Crystal & Symmetry & Method & Mean atomic volume [Å³ per atom] \\
\hline
Bi₃AsTe₆ & P2₁/m, no. 11 & HSE06+D3 & 31.9 \\